{"compound": "TiSi3C4", "space_group": "P3m1", "system": "(11-20) slab, 6.3 Å film", "method": "DFT-PBEsol", "theoretical minimum vertical band gap [eV]": 1.067}
{"compound": "Bi4AsTe4I", "space_group": "C2/m", "system": "(010) surface, 6.5 Å film", "method": "DFT-PBE", "specific surface energy [J m-2]": 0.30}
{"compound": "Al2Si2O7", "space_group": "C2/c", "system": "(001) slab, 8.8 Å film", "method": "DFT-PBE", "remark": "doubtful: it includes the strain energy of another functional's geometry", "specific surface energy [J m-2]": 1.40}
{"compound": "RuO2", "space_group": "P42/mnm", "system": "(001) slab, 9.3 Å film", "method": "DFT-PBE", "E_vac − EF [eV]": 4.40, "lab value": "RuO2 (P42/mnm): work function 4.95 eV (uniformly oxidised above 600 C)"}
{"compound": "RuCoNi", "space_group": "P21/m", "system": "(001) slab, 12.3 Å film", "method": "RPBE", "electronic DOS in a window of about ±0.2 eV centered on the Fermi energy [states/eV per atom]": 1.615, "DOS spin polarization near EF [%]": -22.75, "highest spin moment of any atom [μ_B]": 1.636}
{"compound": "O1-CoO2", "space_group": "P-3m1", "system": "sheet, 5 layers", "method": "PBE+D3(BJ)", "avg. NN distance rNN [Å]": 1.877, "thickness excluding van der Waals radii [Å]": 19.63, "avg. interlayer spacing [Å]": 4.436}
{"compound": "Zr2Sn2S3Se5", "space_group": "P1", "system": "substitutional As impurity at the Se site (site 4 of 5), 1 in 10", "method": "PET-MAD-S 1.6+D3(BJ) (machine-learned potential)", "substitution energy [eV]": 1.84}
{"compound": "CoSi", "system": "(001) film, about 9 Å thick, with Ni for the outermost Co", "method": "DFT-PBE", "remark": "doubtful", "electronic density of states at the Fermi level N(EF) [states/eV per atom]": 0.373}
{"compound": "Ga6NP2As3", "space_group": "Cm", "method": "r2SCAN+D3(BJ)", "theoretical VBM–CBM gap [eV]": 0.00}
{"compound": "beta-GaS", "space_group": "P63/mmc", "method": "HSE06@PBE", "theoretical VBM–CBM gap [eV]": 2.27, "lab value": "band gap 2.5 eV"}
{"compound": "HfGeO4", "space_group": "Cmmm", "system": "neutral Ge vacancy, 24-atom cell", "method": "HSE06@PBE", "theoretical widest gap in the density of states around EF [eV]": 2.877, "theoretical energy gap between occupied and unoccupied states [eV]": 1.385, "net magnetic moment of the simulation cell (spin only) [μ_B]": 4, "highest spin moment of any atom [μ_B]": 0.613}
{"compound": "Hf3TiN4", "space_group": "Pm-3m", "method": "AM05", "electronic DOS in a window of about ±0.4 eV centered on the Fermi energy [states/eV per atom]": 0.374}
{"compound": "Sc4InN5", "space_group": "I4/m", "system": "(001) surface, 4.5 Å film", "method": "DFT-PBE", "theoretical VBM–CBM gap [eV]": 1.50}
{"compound": "Co2HfSi2", "space_group": "I4/mmm", "system": "substitutional As impurity at the Si site, 1 in 10", "method": "PW91", "electronic DOS in a window of about ±0.4 eV centered on the Fermi energy [states/eV per atom]": 0.562}
{"compound": "PtNiAl2", "space_group": "Pmmm", "system": "(110) slab, 10.6 Å film", "method": "DFT-r2SCAN", "remark": "doubtful: it includes the strain energy of another functional's geometry", "specific surface energy [J m-2]": 1.43}
{"compound": "Nb2CN", "space_group": "R-3m", "system": "(11-20) slab, 4.7 Å film", "method": "DFT-PBEsol", "specific surface energy [J m-2]": 3.05}
{"compound": "corundum-type In2O3", "system": "(0001) slab, 4.9 Å film", "method": "PBE+D3(BJ)", "ionisation energy [eV]": 5.57, "lab value": "In2O3 (Ia-3): ionisation energy 8.15 eV"}
{"compound": "ZnSiN2", "space_group": "P3m1", "method": "DFT (LDA)", "enthalpy of formation [eV atom⁻¹]": -0.98}
{"compound": "Li2MgTl", "space_group": "Fm-3m", "system": "(110) slab, 9.4 Å film", "method": "PW91", "theoretical VBM–CBM gap [eV]": 0.00}
{"compound": "PdPt3", "space_group": "Pm-3m", "system": "(111) slab, 11.4 Å film", "method": "DFT-PBE", "remark": "doubtful", "electronic DOS in a window of about ±0.2 eV centered on the Fermi energy [states/eV per atom]": 1.895}
{"compound": "ordered CdSe0.5Te0.5", "space_group": "P3m1", "system": "(11-20) slab, 4.4 Å film", "method": "DFT-PBEsol", "specific surface energy [J m-2]": 0.23}
{"compound": "Co5Ge2Si3", "space_group": "C2/m", "method": "DFT-PBEsol", "volume [Å^3/atom]": 11.1}
{"compound": "Ta5Nb", "space_group": "P2/m", "system": "(100) slab, 11.3 Å film", "method": "r2SCAN+D3(BJ)-ATM", "specific surface energy [J m-2]": 3.14}
{"compound": "Cr", "space_group": "Im-3m", "system": "(001) surface, 12.7 Å film", "method": "DFT-PBEsol", "remark": "doubtful", "avg. NN distance rNN [Å]": 2.411, "film thickness t from the outermost nuclear positions [Å]": 11.16, "minimum atomic pair distance r_min [Å]": 2.385}
{"compound": "CsRb3", "space_group": "Fm-3m", "system": "(110) surface, 16.0 Å film", "method": "DFT-PBEsol", "electronic DOS in a window of about ±0.2 eV centered on the Fermi energy [states/eV per atom]": 0.966}
{"compound": "BAlN2", "system": "(11-20) film, about 9 Å thick (on the ordered crystal's own axes)", "method": "DFT (LDA)", "CBM depth below vacuum [eV]": 2.70}
{"compound": "BiSb3Te6", "space_group": "Pm", "system": "sheet, 1 layer", "method": "DFT (LDA)", "ionisation energy [eV]": 5.25}
{"compound": "GeSi2N4", "space_group": "R3m", "system": "substitutional C impurity at the N site (site 4 of 4), 1 in 16", "method": "DFT-PBEsol", "remark": "doubtful", "highest spin moment of any atom [μ_B]": 0.134}
{"compound": "Sr2TiNbO6", "space_group": "I4/m", "method": "vdW-DF-cx", "electronic DOS in a window of about ±0.4 eV centered on the Fermi energy [states/eV per atom]": 0.215}
{"compound": "BaSr2Sn3O9", "space_group": "P-3m1", "method": "AM05", "electron band mass [m₀]": 0.17}
{"compound": "r-BN", "space_group": "R3m", "system": "sheet, 1 layer", "method": "rev-vdW-DF2", "electron band mass [m₀]": 0.96}
{"compound": "Sn2Pb6Se5Te2S", "space_group": "Pm", "method": "DFT-PBE", "remark": "doubtful: the gap is so narrow that the bands may be inverted", "direction-averaged hole mass mh (harmonic mean) [m₀]": 0.099}